First-principles data

Compound	Case	Theory	Remark	Result
isolated slab with 2 metal-atom layers built from bulk P42/nmc Hf0.5Zr0.5O2 in the (001) orientation	indexed on a 3.6 × 3.6 × 5.2 Å cell, Hf and Zr in alternate planes, bare, held to its symmetry	r²SCAN on r²SCAN+rVV10 geometries	not checked against measurements; keeps its phase only while its symmetry is held	surface formation energy (mean of both faces) 1.32 J/m^2; total energy relative to the bulk m-phase (P21/c) 1168.2 meV per cation; absolute vacuum-level difference between the two surfaces 0.00 eV
antipolar o-HfO2 (100) film (Pbca, freestanding, 6 cation layers thick)	indexed on a 10.0 × 5.2 × 5.0 Å cell, with 2 × (O replaced by NH) on each face per 26 Å² cell	PBEsol on r²SCAN+rVV10 geometries	not checked against measurements	surface formation energy (mean of both faces, relative to the crystal and free NH3 and H2O at 0 K) 2.88 J/m^2; ΔE vs. bulk m-phase (P21/c) and free NH3 and H2O at 0 K 830.3 meV per cation; bulk energy difference ΔE, parent phase minus monoclinic (P21/c) phase 42.3 meV per cation; ΔE per O → NH substitution vs. the bare slab (NH3 in, H2O out, negative if favorable) 0.765 eV
Pca2_1 ZrO2 (110) slab in vacuum (12 cation layers)	polar axis c, bare	r²SCAN+rVV10	not checked against measurements	surface formation energy (mean of both faces) 1.89 J/m^2; total energy relative to the bulk m-phase (P21/c) 399.9 meV per cation; bulk energy difference ΔE, parent phase minus monoclinic (P21/c) phase 34.8 meV per cation; absolute vacuum-level difference between the two surfaces 0.01 eV